DFT results

Within GGA-PBEsol, Sc4C2SbAs [P-6m2] is found to have a bulk modulus B_0 of 111 GPa.

Within HSE, SrZrAs2O8 [C2/m] is found to have a bulk modulus B_0 of 55 GPa.